Simulation summary

Within GGA-PBEsol, the Ti₆MoCu(100) surface (I4/mmm, no. 139) (d_slab = 10.7 Å) is found to have a surface energy of 2.0 J/m2.
Within optB88-vdW, the PdPtAs₄(001) surface (P2₁/c, no. 14) (d_slab = 9.0 Å) (remark: doubtful: it includes the strain energy of another functional's geometry) is found to have a surface energy of 1.1 J/m2.
Within HSEsol, the (11-20) surface of MgSc4AgZn2 (R-3m) (4.8 Å film) (remark: doubtful: it includes the strain energy of another functional's geometry) is found to have a surface energy of 1.4 J/m2.
the Mg₂Cd₂HgTe₅(100) surface (Imm2, no. 44) (d_slab = 6.9 Å) was studied in GGA-PBEsol, where its surface energy equals 0.3 J/m2.
The (110) surface of Ti5RhCo4 (P4/mmm) (8.3 Å film) was studied in BEEF-vdW (remark: doubtful: it includes the strain energy of another functional's geometry), where its surface energy equals 1.9 J/m2.
The (100) surface of Zr5NbC5 (C2/m) (14.7 Å film) was studied in vdW-DF3-opt2 (remark: doubtful: it includes the strain energy of another functional's geometry), where its surface energy equals 3.7 J/m2.
the K₂PdTe₂(100) surface (Immm, no. 71) (d_slab = 10.0 Å) was studied in vdW-DF-cx (remark: doubtful: it includes the strain energy of another functional's geometry), where its surface energy equals 0.7 J/m2.
the CdHgSSe(100) surface (Pmn2₁, no. 31) (d_slab = 8.5 Å) was studied in HISS (remark: doubtful: it includes the strain energy of another functional's geometry), where its surface energy equals 0.3 J/m2.
The (100) surface of TaMo10 (C2/m) (11.2 Å film) was studied in r2SCAN+SOC, where its surface energy equals 3.5 J/m2.
Within HSE, the Ru₂Co₃Ni₂(010) surface (Cm, no. 8) (d_slab = 3.6 Å) (remark: doubtful: it includes the strain energy of another functional's geometry) is found to have a surface energy of 2.0 J/m2.
the SrLa₄Pt₄(100) surface (I4/m, no. 87) (d_slab = 9.5 Å) was studied in GGA-PBEsol, where its surface energy equals 0.7 J/m2.
the Pt₇Ag₂(0001) surface (P3̄1m, no. 162) (d_slab = 6.9 Å) was studied in SCAN+rVV10 (remark: doubtful: it includes the strain energy of another functional's geometry), where its surface energy equals 1.8 J/m2.
the Sc₃AsTe(100) surface (P2₁/m, no. 11) (d_slab = 12.8 Å) was studied in r2SCAN+SOC, where its surface energy equals 1.0 J/m2.
the HfZr₂TiO₈(100) surface (Imm2, no. 44) (d_slab = 10.1 Å) was studied in SOGGA (remark: doubtful: it includes the strain energy of another functional's geometry), where its surface energy equals 1.0 J/m2.
Within vdW-DF-cx, the Ta₂NbWC₃(112̄0) surface (R3m, no. 160) (d_slab = 7.7 Å) (remark: doubtful: it includes the strain energy of another functional's geometry) is found to have a surface energy of 3.8 J/m2.
Within r²SCAN, the (110) surface of SrSiAs2 (I-42d) (7.5 Å film) is found to have a surface energy of 0.6 J/m2.